First-principles data

Calculations on LaTeF (space group P4/nmm, No. 129) with DFT-HSE06 (remark: doubtful: it includes the strain energy of another functional's geometry) yield a heat of formation of -2.9 eV atom⁻¹.